Crystal  Symmetry  Functional  ⟨dNN⟩ (Cr site, 6-fold coordination) [Å]
monoclinic chromium tetrafluoride (CrF4)  P21/c  r2SCAN+rVV10  1.838